Simulation summary

Formula & Symmetry & System & Method & Remark & Result & experiment \\
\hline
Sb4Al4P3As5 & Cm & - & r2SCAN & without LO-TO splitting & highest Γ-point phonon frequency 469 cm-1 & - \\
palladium & - & (110) plane strained biaxially by +1.6%, remaining dimensions unchanged & WC & - & DOS near E_F (about ±0.2 eV) 2.371 states/eV per atom; ⟨v_F⟩ 2.782 10⁵ m/s; free-carrier plasma energy averaged over all directions 7.056 eV; mean ρ_0 × λ over crystal directions 4.304 10⁻¹⁶ Ω m² & unstrained Pd (Fm-3m): plasma energy = 5.5 eV \\
Ga2Cu4PtNi5 & C2/m, monoclinic & - & r2SCAN & - & average bond length from Ni to its 12 closest atoms 2.545 Å; average bond length from Pt to its 12 closest atoms 2.586 Å & - \\
AcK2SbTe4 & P2/m, monoclinic & - & r2SCAN & - & harmonic average of the effective mass of holes over crystal directions 0.674 m_e & - \\
Heusler NbCo2Al & Fm-3m & +1.6% biaxial strain in the (001) plane & HSE06 & - & min. optical phonon freq. at Γ (imag. as negative) 201.9 cm-1 & - \\
NbSi4C5 & I-4m2, tetragonal & - & r2SCAN & - & DOS near E_F (about ±0.2 eV) 0.319 states/eV per atom; Voigt–Reuss–Hill shear modulus 120.1 GPa; Young's modulus (Voigt–Reuss–Hill average) 303.7 GPa; c11 448.7 GPa; c12 39.75 GPa; c13 147.9 GPa & - \\
Cd2SSe & I41/amd, tetragonal & at a pressure of 2 GPa & HSE06 & without LO-TO splitting & highest Γ-point phonon frequency 250 cm-1 & - \\
Mo2Ta3Nb4 & P-3m1, trigonal & - & MACE-MPA-0 (machine-learned potential) & - & c44 57.09 GPa; Poisson's ratio (Hill) 0.415; longitudinal acoustic velocity (polycrystalline average) 4.683 km s⁻¹; aggregate shear-wave velocity V_S 1.786 km s⁻¹; Debye temperature from elastic constants 231.8 K & - \\